- PbSbS2Br in C2/m: PBEsol formation energy -0.6 eV/atom